Formula  Case  Theory  Remark  Result
bare (100) face of TiN  reaction H2 → H* + H* (on the surface's metal atoms), surface cell area 1.16 nm²  RPBE//r2SCAN+rVV10  not checked against measurements  final-state energy with products adsorbed, relative to reactants at infinite separation 0.80 eV
the reaction RuH* → Ru* + H* on Ru/Si-terminated CsCl-type RuSi(110)  -  RPBE//rev-vdW-DF2  this method puts whole depositions too far uphill  reaction energy with each species adsorbed separately 0.23 eV
amorphous HfO2 with 6.7 OH per nm²  reaction [C4H9S]* + Hf(NMe2)4 → NMe2* + [C4H9S]Hf(NMe2)3 (Hf(NMe2)4 = tetrakis(dimethylamido)hafnium) at a full inhibitor layer of butanethiol (bound by BuSH + OH* → C4H9S* + H2O; 3.3 per nm²), less one molecule per cell,, 1.19 nm² cell  ωB97M-V//r2SCAN+rVV10  not checked against measurements; one patch of a glass that a learned potential made; other bonds change too  net reaction energy with reactants and products at infinite separation 0.49 eV
CH3N_ads → CH2N_ads + H_ads on silicon-terminated CoSi2(111)  -  RPBE//rev-vdW-DF2  not checked against measurements  reaction energy with each species adsorbed separately -0.13 eV
reaction MoCpN* → Mo(Cp)* + N* on Mo(111)  -  optB88-vdW//rev-vdW-DF2  this method puts whole depositions too far uphill  reaction energy with each species adsorbed separately -0.36 eV
c-[C(C(C)(CH3))CHCHC(CH2)CHCH]* + O* → c-[C(C(C)(CH2))CHCHC(CH2)CHCH]* + OH* on Ru(0001)  -  optB88-vdW//rev-vdW-DF2  not checked against measurements  reaction energy with each species adsorbed separately 0.81 eV
NO* → N* + O* on the Si-terminated IrSi(011) surface (b < a < c setting)  -  RPBE//rev-vdW-DF2  not checked against measurements  reaction energy with each species adsorbed separately -0.76 eV
loss of one F atom from adsorbed Al(C2H5)F2 to the Al/Rh-terminated RhAl(110) surface, leaving Al(C2H5)F* and F*  -  r2SCAN+rVV10//rev-vdW-DF2  this method puts whole depositions too far uphill  reaction energy with each species adsorbed separately 0.64 eV
the reaction MoO2(NH3)* → MoO2(NH2)* + H* on Mo/N-terminated β-Mo2N(001)  -  optB88-vdW//rev-vdW-DF2  this method puts whole depositions too far uphill  reaction energy with each species adsorbed separately -0.35 eV
H-covered Si(001)-2×1, with one Ga atom as the first atom's partner in its dimer  reaction H* + H* → H2(g) (recombinative desorption) at neighbouring atoms of two dimers in one row (Si-H and Si-H), no H on Ga, 2.36 nm² cell  RPBE//r2SCAN+rVV10  not checked against measurements  ΔE_rxn (separated products) 2.05 eV; energy of reaction to the adsorbed products (desorption not included) 2.06 eV; energy of desorption of the gaseous product -0.01 eV
loss of one H atom from adsorbed AlH(CH3) to the Al/Sc-terminated Al3Sc(111) surface, leaving Al(CH3)* and H*  -  r2SCAN+rVV10//rev-vdW-DF2  this method puts whole depositions too far uphill  reaction energy with each species adsorbed separately -0.17 eV
bare Cu(111) surface  reaction imidazole → C3H3N2* + H* (by C-H scission), surface cell area 0.88 nm²  optB88-vdW//r2SCAN+rVV10  not checked against measurements  final-state energy with products adsorbed, relative to reactants at infinite separation -0.54 eV